Computed values

Calculations on N on S's site beside a vacancy of S across the layer in free-standing monolayer 2H-MoS2 with rev-vdW-DF2 (remark: not checked against measurements) yield a neutral formation energy from N$_{2}$ gas and α-S of 3.94 eV.